Computed values

amorphous phase of InGaZnO4 (3 K/ps quench), In atom (neighbours O at 2.11, 2.12, 2.22, 2.24 and 2.29 Å; nearest metal Zn at 3.00 Å; 4.64 Å from the defect) at an O vacancy (charge +1; the missing O was bonded to 1 In, 1 Ga and 2 Zn; nearest metals Ga at 1.9 Å, Zn at 2.0 Å, Zn at 2.3 Å, In at 2.5 Å and Zn at 3.0 Å)
functional: HSE06 on r2SCAN geometries
remark: a learned potential made the glass; this form is never the stable one in HSE06
local s spin magnetization inside the PAW sphere: 0.006 electrons
atomic p spin population (PAW sphere): 0.004 electrons
atomic d spin population ρ_d within the PAW radius: 0.001 electrons